Computed values

Nb2WGe2 in P4/mbm by LDA → density of states within about 0.4 eV of the Fermi level 0.615 states/eV per atom
orthorhombic Sr2Ag5Al3 in C222, orthorhombic by mBEEF → density of states within about 0.4 eV of the Fermi level 0.320 states/eV per atom
hexagonal MgLaSn in P63/mmc, hexagonal by mBEEF → density of states within about 0.4 eV of the Fermi level 0.528 states/eV per atom
orthorhombic Ba4Au3Al in Pmm2, orthorhombic, neutral Ba vacancy (site 4 of 4), cell size N_atoms = 32 by HSE → density of states within about 0.4 eV of the Fermi level 0.606 states/eV per atom
tetragonal SrIr2Ge2 in I4/mmm, tetragonal, Ir-site Ag, on 1 of 10 sublattice sites by r²SCAN → density of states within about 0.4 eV of the Fermi level 0.363 states/eV per atom
hexagonal NbCu2 in P6/mmm, hexagonal, Nb-site Mo, on 1 of 12 sublattice sites by HSE → density of states within about 0.4 eV of the Fermi level 0.311 states/eV per atom
trigonal Ta3W3C2N4 in P3m1, trigonal, N-site O (site 3 of 4), on 1 of 16 sublattice sites by HSE12s → density of states within about 0.4 eV of the Fermi level 0.190 states/eV per atom
hexagonal Ti6ZnBi in P-6m2, hexagonal, Bi-site Ag, on 1 of 6 sublattice sites by HSE → density of states within about 0.4 eV of the Fermi level 0.614 states/eV per atom
orthorhombic ZrCoSi2 in Immm, orthorhombic, Zr-site vanadium (14-fold site), on 1 of 8 sublattice sites by r²SCAN → density of states within about 0.4 eV of the Fermi level 0.367 states/eV per atom, spin polarisation near the Fermi level 7.17 %, net spin moment of the cell 1.95 μB, largest spin moment on one atom 2.169 μB
monoclinic IrNiSe4 in C2/m, monoclinic, Se-site Cl (next to 2 Ir and 1 Ni), on 1 of 24 sublattice sites by HSE03 → density of states within about 0.4 eV of the Fermi level 0.303 states/eV per atom
tetragonal ZrAuAl2 in P4/mmm, tetragonal, Al-site Hg, on 1 of 16 sublattice sites by vdW-DF2 → density of states within about 0.4 eV of the Fermi level 0.464 states/eV per atom
trigonal Hf2TaSe3Te3 in P3m1, trigonal by r2SCAN+D3(BJ)-ATM → density of states within about 0.4 eV of the Fermi level 0.335 states/eV per atom